First-principles data

product complex (PC) for the abstraction RhF6(g) + SiH3(g) → RhF5(g) + SiH3F(g), triplet | ωB97X-D3(BJ) | molar entropy at 298 K and 1 bar referenced to the isolated reactants: -129.3 J/(mol K) | Hirshfeld charge of the first reactant fragment: -0.29 e | spin density summed over the first reactant's atoms: 2.00